{"compound": "NbV2Ga2", "space_group": "P4/mbm, tetragonal", "system": "neutral point defect Nb_V, supercell of 30 atoms", "method": "SOGGA11", "DOS within ~0.4 eV of EF [states/eV per atom]": 0.603}
{"compound": "Hf2Ir", "space_group": "I4/mcm", "system": "Ag substituting for Ir, 25% Ag", "method": "WC", "DOS within ~0.4 eV of EF [states/eV per atom]": 1.106}
{"compound": "Cs2KRhF6", "space_group": "Fm-3m", "method": "GW (G0W0@HSE06)", "theoretical largest energy gap near the Fermi level [eV]": 7.036, "theoretical HOMO-LUMO energy gap ΔEHL [eV]": 7.036}
{"compound": "Zn5S4Te", "space_group": "I-4", "method": "HSE06 hybrid DFT", "average volume per atom [Å^3/atom]": 21.5}
{"compound": "Sc3HfC2Sb2", "space_group": "P3m1, trigonal", "method": "r2SCAN meta-GGA", "DOS within ~0.2 eV of EF [states/eV per atom]": 0.462}
{"compound": "BaSb2P", "space_group": "C2/m", "system": "K substituting for Ba, 1 in 8", "method": "GAM", "substitution energy E_sub [eV]": 0.95}
{"compound": "ZnTe", "space_group": "R-3m, rhombohedral", "system": "2D sheet, 1-layer", "experiment": "ZnTe (cubic, F-43m): electron affinity 3.5 eV", "method": "PBEsol+D3(BJ)", "electron affinity χ [eV]": 4.26}
{"compound": "B20 PtAl", "space_group": "P213", "system": "In substituting for Pt, 1 in 16", "method": "DFT (PBEsol)", "DOS within ~0.4 eV of EF [states/eV per atom]": 0.202}
{"compound": "Pt6Cu5Sb", "system": "slab cut parallel to the (001) plane, thickness ≈ 12 Å, indices referred to the ordered cell", "method": "SOGGA", "E_vac − EF [eV]": 5.13}
{"compound": "HfSn2S6", "space_group": "P-3m1, trigonal", "method": "DD-r2SCANH", "theoretical largest energy gap near the Fermi level [eV]": 2.210, "theoretical HOMO-LUMO energy gap ΔEHL [eV]": 2.210}
{"compound": "(100) CaCoNiGe2 surface", "space_group": "I-4m2, tetragonal", "system": "film thickness 4.0 Å", "method": "DFT (PBEsol)", "DOS within ~0.2 eV of EF [states/eV per atom]": 0.679, "maximum site-projected spin moment [μ_B]": 0.000}
{"compound": "Ti3NbRu4", "space_group": "P4/mmm", "method": "DFT (PBEsol)", "average volume per atom [Å^3/atom]": 14.4}
{"compound": "(001) Mg4YPt2 surface", "space_group": "P4_2/mnm, tetragonal", "system": "film thickness 8.9 Å", "method": "HSE06 hybrid DFT", "remark": "doubtful", "DOS within ~0.2 eV of EF [states/eV per atom]": 0.387}
{"compound": "(11-20) Nb4InB2P surface", "space_group": "P-6m2, hexagonal", "system": "film thickness 6.5 Å", "method": "r2SCAN meta-GGA", "average nearest-neighbor distance ⟨dNN⟩ [Å]": 2.322, "height difference between the highest and lowest nuclei in the film [Å]": 5.346, "closest atom–atom distance [Å]": 2.162}
{"compound": "(110) Pt2Ni3Al5 surface", "space_group": "P2/m, monoclinic", "system": "film thickness 5.4 Å", "method": "HSE06 hybrid DFT", "DOS within ~0.2 eV of EF [states/eV per atom]": 0.343}
{"compound": "Ba3In2AsP3", "space_group": "Cm, monoclinic", "method": "r2SCAN meta-GGA", "electron effective mass [m₀]": 0.34}